Simulation summary

| Compound | Symmetry | Case | Functional | Result |
|---|---|---|---|---|
| GaCo₂Ge₂ | P3̄m1, no. 164 | - | r2SCAN | ΔEf -0.07 eV atom⁻¹ |
| Sc₆Ge₂SbS₃ | C2/m, no. 12 | - | r2SCAN | 3d-projected local density of states at the Fermi level per eV per scandium atom 0.34; 4s-projected local density of states at the Fermi level per eV per germanium atom 0.001; 4p-projected local density of states at the Fermi level per eV per germanium atom 0.12; 5s-projected local density of states at the Fermi level per eV per antimony atom 0.001; 5p-projected local density of states at the Fermi level per eV per antimony atom 0.12; 3p-projected local density of states at the Fermi level per eV per sulfur atom 0.041 |
| PdAgLiF₆ | P3̄1c, no. 163 | - | r²SCAN shifted to the HSE06 gap | refractive index at 589 nm (E ⊥ c) 3.10; nc(589 nm) 3.56 |
| Ti5Cu2Ga5 | C2/m | - | r2SCAN | ΔEf -0.41 eV atom⁻¹ |
| SnGa₄In₃ | Pmmn, no. 59 | 119Sn Mössbauer parameters | r2SCAN | isomer shift (IS) at the Sn site relative to CaSnO₃ or SnO₂ 2.88 mm/s; QS(Sn) -0.32 mm/s; principal EFG component Vzz at the Sn site 3.79 ×10²¹ V/m²; Sn-site field-gradient asymmetry parameter 0.23 |
| ZnPdZr | P6̄2m, no. 189 | - | r2SCAN | average Bader charge of Zr 1.63 e; average Bader charge of Pd -1.44 e; average Bader charge of Zn -0.19 e |
| MnCaKBr₆ | P3̄1c, no. 163 | - | r²SCAN+U+rVV10 | potassium 3p occupation number per atom 6.0; mean energy of the filled potassium 3p states measured from the Fermi level -12.25 eV; manganese 3d occupation number per atom 5.1; mean energy of the filled manganese 3d states measured from the Fermi level -3.86 eV; bromine 4p occupation number per atom 5.6; mean energy of the filled bromine 4p states measured from the Fermi level -1.72 eV |
| Al₅Ru₄Mn | P4/mmm, no. 123 | - | r2SCAN | 3d-projected local density of states at the Fermi level per eV per manganese atom 0.49; 4d-projected local density of states at the Fermi level per eV per ruthenium atom 1.12; 3p-projected local density of states at the Fermi level per eV per aluminum atom 0.16 |